First-principles data

| Crystal | Space group | Functional | Resistivity × MFP, worst axis [×10⁻¹⁶ Ω m²] |
|---|---|---|---|
| Pd4Y5Zn | No. 123 | r2SCAN | 14.6 |
| P3ScZr2 | No. 62 | r2SCAN | 18.6 |